DFT results

crystal, symmetry, case, method, remark, result
SiBr2CH3 adsorbed on Mo(110), -, -, RPBE//rev-vdW-DF2, "the same calculation in rev-vdW-DF2 missed its lab check; some starts fell apart, so it may be short-lived", "E_form using CH4, SiH4, HBr and H2 gases as references -0.79 eV"
4H-silicon carbide, -, "(C(Si) + V(Si)) complex, S = 1 defect in 4H, Q = -2, occupying Si_h and Si_k, ~C1 symmetry", PBEsol on HSE06 geometries, such values missed their lab check; not corrected for spin contamination, D_SS 1983 MHz; magnitude of the spin-spin contribution to the fine-structure parameter E 506 MHz
amorphous In-Ga oxide (In:Ga = 1:5), -, "Ga atom (bonded to 5 O; 2.55 Å from the defect) at interstitial H (charge -1; as a hydroxyl; nearest metals Ga at 2.6 Å, Ga at 2.6 Å, Ga at 2.7 Å, Ga at 2.8 Å and Ga at 2.8 Å)", HSE06 on r2SCAN geometries, "such values missed their lab check; a learned potential made the glass; metals trap two of the electrons, and in HSE06 such forms are almost never as stable as charge +1; includes a lasting rearrangement of the glass", nuclear quadrupole coupling constant C_Q of ⁷¹Ga 11.7 MHz
amorphous oxide with a metal composition of In:Ga:Zn = 1:2:1, -, "O atom (bonded to 1 In and 3 Zn; 2.95 Å from the defect) at interstitial H (charge -1; as a hydroxyl; nearest metals Zn at 2.3 Å, Zn at 2.4 Å, Ga at 2.5 Å, In at 2.7 Å and In at 3.0 Å)", HSE06 on r2SCAN geometries, "such values missed their lab check; a learned potential made the glass; metals trap two of the electrons, and in HSE06 such forms are almost never as stable as charge +1", NQCC C_Q for ¹⁷O -1.51 MHz
solution-phase exchange [BF3(OH)]⁻ + HF ⇄ [BF4]⁻ + H2O (solvent: water), -, -, ωB97M-V/SMD//B3LYP-D4 with 12 explicit outer waters, "not checked against measurements, and ωB97M-V/SMD's mean absolute error on binding constants is 1.8 log units", base-10 logarithm of the equilibrium constant at 25 °C 3.1; standard-state reaction Gibbs free energy (25 °C) -17.9 kJ mol⁻¹
amorphous InGaZnO4 (cooled at 3 K/ps), -, "Ga atom (bonded to 4 O; 3.55 Å from the defect) at an O vacancy holding one H (charge -1; as H on metal; the missing O was bonded to 3 In; nearest metals In at 1.6 Å, In at 2.1 Å, In at 2.2 Å, Ga at 2.9 Å and Ga at 3.5 Å)", LAK on r2SCAN geometries, "such values missed their lab check; a learned potential made the glass; metals trap two of the electrons, and in HSE06 such forms are almost never as stable as charge +1; the sign means little, as η is near 1", nuclear quadrupole coupling constant C_Q of ⁷¹Ga 22.1 MHz
MoAl5, R-3c, "Mo(Al), crystallographic Al site with multiplicity 18 and Wyckoff letter e", r2SCAN + defect scattering theory, not checked against measurements, "average residual resistivity per at.% over crystal directions, dilute limit 98.2 μΩ cm per at.%; dilute-limit defect resistivity per at.% for current along a 104 μΩ cm per at.%; c-axis residual resistivity per atomic percent in the dilute limit 87.3 μΩ cm per at.%"
the aqueous cleavage of the Ta-O bond of TaO(OH)2-OTaO(OH)2 (a cluster model of Ta2O5) by HF2⁻, -, "3 further explicit waters, etchant at 1 mol/L, a path on which the metal first binds the new group", LC-ωPBE-D3(BJ)/SMD//B3LYP-D4, "this method missed its lab check; the change with temperature is unreliable; rough, as its top isn't a saddle; the metal has fewer neighbors than in many solids, so may react far more easily than its film; the metal may hold too few waters; ωB97M-V's barriers on metals are below measured ones; forms with a further bridge, which can be much lower, were left out", decadic logarithm of the Eyring–Polanyi rate per bond in s⁻¹ at 80 °C with etchant at 1 mol dm⁻³ 0.0